InAl7N8 (space group Cm), Ti on Al's site, an ordered alloy, on the 4b site with 4 N neighbours at a mean 1.90 Å, with the pure elements as reservoirs by r²SCAN with HSE06 band edges (remark: not checked against measurements) => ΔH_f (E_F = E_VBM + E_g/2) -0.12 eV, defect charge state q (E_F at midgap) 1 e
ZnInGaO4 (space group R3m), Sb on In's site, with the pure elements as reservoirs by HSE06 (remark: not checked against measurements) => ΔH_f (E_F = E_VBM + E_g/2) -0.61 eV, defect charge state q (E_F at midgap) 2 e, ΔE_f(q = +2) with the Fermi energy at the VBM -3.65 eV
bixbyite In2O3, In-site Zr, Wyckoff position 24d, 6 O neighbors, mean distance 2.19 Å, chemical potentials referenced to the elemental phases (Δμ_i = 0) by r²SCAN with HSE06 band edges (remark: not checked against measurements) => ΔH_f (E_F = E_VBM + E_g/2) -6.55 eV, defect charge state q (E_F at midgap) 1 e
2H-WSe2 (space group P63/mmc, #194), Se-site P, each chemical potential set to the energy per atom of the pure element by HSE06 (remark: not checked against measurements) => ΔH_f (E_F = E_VBM + E_g/2) 0.81 eV, defect charge state q (E_F at midgap) -1 e, ΔE_f(q = 0) with the Fermi energy at the VBM 1.35 eV, ΔE_f(q = -1) with the Fermi energy at the VBM 1.57 eV
HfO2 (space group P42/nmc), H on O's site, with the pure elements as reservoirs by rev-vdW-DF2 with HSE06 band edges (remark: not checked against measurements) => ΔH_f (E_F = E_VBM + E_g/2) 3.76 eV, defect charge state q (E_F at midgap) 1 e
3R-MoS2 (space group R3m, #160), Zn at an interstitial site, each chemical potential set to the energy per atom of the pure element by rev-vdW-DF2 with HSE06 band edges (remark: a lower state may be missing; not checked against measurements) => ΔH_f (E_F = E_VBM + E_g/2) 1.75 eV, defect charge state q (E_F at midgap) 1 e
zincblende InP, In-site Cr, each chemical potential set to the energy per atom of the pure element by r²SCAN+rVV10 with HSE06 band edges (remark: not checked against measurements) => ΔH_f (E_F = E_VBM + E_g/2) 1.23 eV, defect charge state q (E_F at midgap) 0.00 e
ordered Hf0.5Zr0.5O2 (space group Cmmm, #65), Zr-site Au, each chemical potential set to the energy per atom of the pure element by r²SCAN with HSE06 band edges (remark: not checked against measurements) => ΔH_f (E_F = E_VBM + E_g/2) 11.58 eV, defect charge state q (E_F at midgap) -1 e
rhombohedral GeTe, Ar at an interstitial site, each chemical potential set to the energy per atom of the pure element by rev-vdW-DF2 with HSE06 band edges (remark: a lower state may be missing; the guest may have taken a host atom's site; not checked against measurements) => ΔH_f (E_F = E_VBM + E_g/2) 2.86 eV, defect charge state q (E_F at midgap) 0.00 e
tetragonal PbTiO3 (space group P4mm, #99), Ti-site Ga, each chemical potential set to the energy per atom of the pure element by r²SCAN with HSE06 band edges (remark: not checked against measurements) => ΔH_f (E_F = E_VBM + E_g/2) 4.39 eV, defect charge state q (E_F at midgap) -1 e
hexagonal La2O3 (space group P-3m1, #164), La-site Sr, each chemical potential set to the energy per atom of the pure element by rev-vdW-DF2 with HSE06 band edges (remark: not checked against measurements) => ΔH_f (E_F = E_VBM + E_g/2) 1.81 eV, defect charge state q (E_F at midgap) -1 e
cubic Sc2O3, Sc-site Sb, 8a site, 6-fold coordinated by O, average neighbour distance 2.12 Å, with elemental reservoirs by rev-vdW-DF2 with HSE06 band edges (remark: not checked against measurements) => ΔH_f (E_F = E_VBM + E_g/2) 6.81 eV, defect charge state q (E_F at midgap) 2 e